First-principles data

We ran r²SCAN+rVV10 with independent particles and HSE06's gap, at long wavelengths on WO(P2O7) in C2/m and found that its static birefringence Δn (IPA) is 0.105 and its long-wavelength refractive index (IPA) is 1.87. When orthorhombic LaRh in Pnma is calculated with PBEsol, the smallest principal value of the phonon-limited resistivity tensor at room temperature is 29.77 uOhm cm, the ρ_max/ρ_min over crystal directions is 2.09, the electron-phonon resistivity at 77 K in the Ziman approximation is 9.20 uOhm cm, the phonon-limited temperature coefficient of resistivity α (300 K) is 0.34 % per K, the τ_Drude(300 K) is 14.3 fs and the DFT-PBEsol intraband plasma frequency is 2.86 eV.